{"compound": "elemental silicon", "system": "interstitial iridium atom, ground-state configuration in each charge state", "experimental value": "Si (Fd-3m): defect level below the conduction band = 0.16 eV (for Ir, donor, interstitial, tentative assignment)", "method": "HSE", "remark": "the spin is unsure", "(+/0) donor level above the valence band [eV]": 0.31, "shift per unit pressure of the (+1/0) defect level measured from the valence band edge, ET − EV [meV/GPa]": -12, "∂(E_CBM − ε(+1/0))/∂P [meV/GPa]": -6}
{"compound": "F_O in a-InGaZnO4", "system": "3-fold O site, pre-defect bonds to In of 2.05/2.06/2.12 Å", "method": "HSE06 (relaxed in HSE06)", "remark": "a learned potential made the glass; not checked against measurements; one site in one model", "V_O filling energy per ½F2 (charge 0 vacant, +1 occupied, εF at the CBM, negative if energy is released) [eV]": -3.96, "V_O filling energy per ½F2 (charge +2 vacant, +1 occupied, εF at the CBM, negative if energy is released) [eV]": -3.88}
{"compound": "O2 on P's site in free-standing monolayer phosphorene", "method": "HSE", "remark": "such values missed their lab check", "(+/0) donor level above the valence band [eV]": -0.03, "(+/0) donor level below the conduction band [eV]": 1.62, "CTL (+1/0) w.r.t. vacuum [eV]": -5.49, "(0/−) acceptor level above the valence band [eV]": 1.27, "(0/−) acceptor level below the conduction band [eV]": 0.33, "CTL (0/-1) w.r.t. vacuum [eV]": -4.19}
{"compound": "gas-phase reaction HN(CH3)2 → CH3NH + CH3", "method": "a collision-limit estimate on ωB97M(2)//PBE0-D3(BJ) with Lindemann falloff", "remark": "not checked against measurements", "log k upper limit (base 10, k in s⁻¹) at 300 °C and 100 Pa N2": -12.8}
{"compound": "ferroelectric orthorhombic hafnium(IV) oxide", "system": "interstitial hydrogen atom next to a silicon dopant on a hafnium site, charge state -1, C1 symmetry", "method": "PBEsol at r2SCAN's lattice", "Si-H bond distance at the defect site [Å]": 1.421}
{"compound": "amorphous Si3N4, surface groups: 4.3 NH2/nm² + 4.3 NH/nm²", "system": "reaction N-H* + MoCp2H2 → N-MoH2(C5H5)* + CpH (MoCp2H2 = bis(cyclopentadienyl)dihydridomolybdenum) at a full inhibitor layer of acetylacetone (enol) (bound by Hacac + NH2* → C5H7O2* + NH3; 3.4 per nm²), less one molecule per cell,, surface cell area 1.16 nm²", "method": "HSE06-D3(BJ)//r2SCAN+rVV10", "remark": "not checked against measurements; a spectator ligand has slipped on or left its metal; its edge-sharing tetrahedra may be unusually reactive; one patch of a glass that a learned potential made; the slab has a lower form", "ETS − E(separated reactants) [eV]": 2.89, "transition-state energy relative to the adsorbed state [eV]": 3.66, "TS energy on the inhibited surface relative to that on the uninhibited surface, each at its best site [eV]": 1.47}
{"compound": "4H-SiC(11-20) that is otherwise covered with H", "system": "reaction C2H5* → H* + C2H4(g) (β-hydride elimination; the group's β H atom goes to the Si atom that bore the alkyl) at two bonded surface atoms (Si-C2H5 and C-H), 1.07 nm² supercell", "method": "HSE06-D3(BJ)//r2SCAN+rVV10", "remark": "not checked against measurements", "activation energy Ea [eV]": 4.69, "barrier for the back reaction of the adsorbed products [eV]": 3.30}
{"compound": "O⁻ + OsOF dissociation channel of isolated OsO2F⁻", "method": "ωB97M-V//ωB97X-D3(BJ)", "remark": "not checked against measurements; unsure, as CCSD(T) disagrees", "ΔE_diss(0 K) [eV]": 6.95}
{"compound": "one vanadium atom on an unsupported, defect-free monolayer of 1T-PtSe2", "method": "rev-vdW-DF2 on r2SCAN+rVV10 geometries", "remark": "not checked against measurements; a trap on the path costs more to leave", "activation energy for penetration of the sheet from the site where it lands [eV]": 0.28}
{"compound": "Ru", "space_group": "P63/mmc", "system": "jump of one solute Pt atom into a neighboring Ru vacancy, 2.64 Å jump with fractional vector 0.33, 0.67, 0.5", "method": "r²SCAN", "remark": "not checked against measurements", "migration energy Em [eV]": 2.30}
{"compound": "RuAl", "space_group": "Pm-3m", "system": "randomly placed S atoms on Al sites, 11.8 per 100 lattice sites, or 24% of the Al sites, atoms at rest, averaged over directions", "method": "PBEsol + Kubo-Greenwood", "remark": "not checked against measurements", "electrical resistivity in the T → 0 limit [micro-ohm cm]": 50.1, "residual resistivity per unit defect concentration [μΩ cm per % of sites]": 4.2}
{"compound": "amorphous phase of In-Ga-Zn-O with 1:1:2 cation stoichiometry", "system": "O atom (bonded to 2 In and 2 Zn; 3.29 Å from the defect) at interstitial H (charge +1; as a hydroxyl; nearest metals Zn at 2.3 Å, In at 2.6 Å, In at 2.8 Å, Ga at 2.8 Å and Zn at 3.3 Å)", "method": "r²SCAN", "remark": "such values missed their lab check; a learned potential made the glass", "nuclear quadrupole coupling constant C_Q of ¹⁷O [MHz]": 2.60, "asymmetry ηQ of the quadrupole coupling tensor": 0.78}
{"compound": "gaseous Rh(NH2)2", "system": "name: diamidorhodium", "method": "PBE0-D3(BJ)//ωB97X-D3(BJ)", "ΔE_elec (quartet − doublet) [eV]": 0.37}
{"compound": "the gas-phase dissociative ionization e⁻ + FeF(CO)3 → FeF(CO)2⁺ + CO + 2 e⁻", "method": "PBE0-D3(BJ)//ωB97X-D3(BJ)", "remark": "not checked against measurements; a ground state's spin is unsure", "thermodynamic threshold (T = 0 K) [eV]": 8.56}
{"compound": "2H-tungsten(IV) sulfide", "space_group": "P63/mmc, hexagonal", "system": "interstitial copper atom", "method": "DD-RSH-CAM", "remark": "this charge state isn't settled", "shortest Cu–S separation, defect charge +1 [Å]": 2.15, "shortest Cu–S separation, defect charge 0 [Å]": 2.42, "shortest Cu–S separation, defect charge -1 [Å]": 2.40}
{"compound": "freestanding (001)-oriented monoclinic ZrO2 (P21/c) thin film with a thickness of 6 cation layers", "system": "after adsorption of 1 HF per 27 Å² on each of the two surfaces", "method": "PBEsol on r2SCAN+rVV10 geometries", "remark": "not checked against measurements", "surface energy (mean of both faces, relative to the crystal and free HF at 0 K) [J/m2]": 0.13, "total energy referenced to the bulk monoclinic (P21/c) crystal and isolated HF molecules at T = 0 K [meV per cation]": 35.1, "E_ads per HF on the clean slab (negative if exothermic) [eV]": -2.381}
{"compound": "Te-substituted Pca2₁ Hf0.5Zr0.5O2, 6.25% of cation sites", "system": "zero stress, single Hf15Zr15Te2O64 SQS cell, homogeneous polarization switching with polar and spacer layers interchanged", "method": "HSE06 on r2SCAN+rVV10 geometries", "remark": "another path to the same state is lower", "calculated E_gap (at the transition state) [eV]": 4.31}
{"compound": "Al(111) slab, initially bare, with O surface coverage of 1.2 atoms per square nanometre", "system": "0.83 nm² supercell", "method": "r2SCAN+rVV10", "remark": "from a provisional projection", "avg. ICOHP (Al–Al back bonds, intact), before modification, surface Al binding 1 added O [eV]": -1.97, "post-modification mean ICOHP of surviving Al-Al back bonds at surface Al bonded to 1 added O [eV]": -1.69}
{"compound": "aqueous cleavage of the Si-O bond of Si(C2H5)(OH)2-OSiH3 (a cluster model of a low-k film or a silane's monolayer) by HF2⁻", "system": "with 3 extra explicit water molecules and 1 M etchant, via an associative route", "method": "ωB97M-V/SMD//B3LYP-D4", "remark": "this method missed its lab check", "electronic energy of the reactant complex relative to the isolated reactants [kJ mol⁻¹]": -47.0, "electronic energy ΔE of the first TS (formation of the silicon-fluorine bond) with the isolated reactants as zero [kJ mol⁻¹]": -15.9, "ΔEel(separated reactants → intermediate adduct) [kJ mol⁻¹]": -25.7, "electronic energy ΔEel of the second TS (H transfer with rupture of the Si–O bond) referenced to the infinitely separated reactants [kJ mol⁻¹]": -14.9, "Eel(product complex) − Eel(separated reactants) [kJ mol⁻¹]": -57.3}
{"compound": "gaseous Al(OEt)2", "system": "name: diethoxoaluminium", "method": "binary-encounter-Bethe (BEB) theory on Hartree-Fock orbitals with an ωB97M-V threshold", "remark": "not checked against measurements", "maximum total electron ionization cross section σ_max [Å²]": 16.3, "electron energy E_max at peak ionization cross section [eV]": 78}
{"compound": "C at the Σ11 (332)[1-10] symmetric tilt grain boundary of fcc Cu", "system": "replacing copper 0.4 Å from the grain-boundary plane, one solute atom for every 1.20 nm²", "method": "r²SCAN", "remark": "this method missed its lab check; the solute relaxes over 1 Å off that site", "segregation energy with respect to the interstitial solute in bulk Cu (negative if bound) [eV]": -0.12}
{"compound": "gaseous [V(SMe)4]2", "method": "ωB97M(2)//PBE0-D3(BJ)", "remark": "a ground state's spin is unsure", "energy of the broken-symmetry singlet relative to the triplet [kJ mol⁻¹]": 0.8}
{"compound": "amorphous phase of SiO2", "system": "one NH3 molecule", "method": "rev-vdW-DF2 on r2SCAN+rVV10 geometries", "remark": "not checked against measurements; a learned potential made the glass; in some cells a lower path may be missing", "median of ETS − E_gas for permeation over 5 cells (TS: highest point of the easiest path through the glass, gas: free-gas reference state) [eV]": 0.17, "5-cell median of the bottleneck energy on the easiest diffusion path through the glass, relative to the most stable site [eV]": 0.86}
{"compound": "cubic zinc-blende GaN with 8.33% of the cations substituted by Sr and 8.33% by Zr", "system": "stress-free, Ga40Sr4Zr4N48 SQS supercell, one configuration", "method": "HSE06 on r2SCAN+rVV10 geometries", "remark": "not checked against measurements", "VBO vs. wurtzite phase, anion-site alignment [eV]": 0.02, "ΔEc relative to wurtzite (anion-aligned) [eV]": -0.09}